{"compound": "CdGePSb", "space_group": "P1, no. 1", "system": "P1-ordered, unlike-pair fraction 58%", "method": "MACE-MPA-0+D3(BJ) (machine-learned potential)", "volume [Å³ per atom]": 26.3}